Computed values

With r²SCAN, we obtain for Hf$_{2}$TiC$_{3}$ (P$\bar{3}$m1, no. 164) an Im ε$_{inter}$ at ħω = 0.5 eV of 27, an Im ε$_{inter}$ at ħω = 0.75 eV of 32, an Im ε$_{inter}$ at ħω = 1 eV of 25, an Im ε$_{inter}$ at ħω = 1.25 eV of 20, an Im ε$_{inter}$ at ħω = 1.5 eV of 17 and an Im ε$_{inter}$ at ħω = 2 eV of 15.

Calculations on ZnIn5S8 (F-43m) with r²SCAN yield an Im ε$_{inter}$ at ħω = 3 eV of 0.93 and an Im ε$_{inter}$ at ħω = 5 eV of 7.6.

Calculations on Nb14S5 (Pnma) with r²SCAN yield an Im ε$_{inter}$ at ħω = 0.5 eV of 109, an Im ε$_{inter}$ at ħω = 0.75 eV of 76, an Im ε$_{inter}$ at ħω = 1 eV of 60, an Im ε$_{inter}$ at ħω = 1.25 eV of 45, an Im ε$_{inter}$ at ħω = 1.5 eV of 36 and an Im ε$_{inter}$ at ħω = 2 eV of 27.

With r²SCAN, we obtain for Y$_{2}$Pd$_{3}$Pt$_{3}$ (Pmmm, no. 47) an Im ε$_{inter}$ at ħω = 3 eV of 19 and an Im ε$_{inter}$ at ħω = 5 eV of 10.